DFT results

Sr₆Ni₃O₁₁ (space group #71) by r2SCAN → density 5.49 g/cm^3, energy above the convex hull of competing phases 15 meV atom⁻¹, cohesive energy 5.08 eV/atom, density of states at the Fermi level 0.16 per eV per atom
ScGe₆Te₂ (space group #166) by r2SCAN → density 5.22 g/cm^3, energy above the convex hull of competing phases 37 meV atom⁻¹, cohesive energy 3.91 eV/atom, density of states at the Fermi level 0.07 per eV per atom
Cs3AuI2 (space group P4/mmm) by r2SCAN+rVV10 → density 5.38 g/cm^3, energy above the convex hull of competing phases 14 meV atom⁻¹, cohesive energy 2.79 eV/atom
Fe4As2O9 (space group P321) by r2SCAN+U → density 4.43 g/cm^3, energy above the convex hull of competing phases 32 meV atom⁻¹
Cu₂MgGeSe₄ (space group #82) by r2SCAN → density 4.95 g/cm^3, energy above the convex hull of competing phases 25 meV atom⁻¹, cohesive energy 3.51 eV/atom
boron phosphide (space group #186) by r2SCAN → density 2.97 g/cm^3, energy above the convex hull of competing phases -291 meV atom⁻¹, cohesive energy 5.27 eV/atom; vs experiment: BP (F-43m): cohesive energy 229 kcal/mol (four-coordinate structure); BP (sphalerite, F-43m): density 2.97 g/cm³ (theoretical (X-ray) density)
CrVO4-type titanium orthosilicate by r2SCAN → density 3.55 g/cm^3, energy above the convex hull of competing phases 140 meV atom⁻¹, cohesive energy 6.49 eV/atom
FeCo₂ (space group #123) by r2SCAN → density 8.54 g/cm^3, energy above the convex hull of competing phases 11 meV atom⁻¹, cohesive energy 4.84 eV/atom, density of states at the Fermi level 0.72 per eV per atom